When triclinic TaZrHf2Se2Te6 [P1, no. 1] is calculated with r2SCAN+D3(BJ), the average distance d_avg from Ta to the 6 nearest atoms is 2.752 Å.